First-principles data

alpha-quartz GeO2, phosphorus-for-oxygen substitution (PO); r2SCAN with HSE06 band edges (remark: such peaks were too low in GaN; this method missed its lab check on levels); emission peak if radiative (hole capture at charge -1) 3.09 eV